According to PBE0, CaMg5As4 in P-3m1, No. 164 has a computed smallest direct gap of 2.632 eV.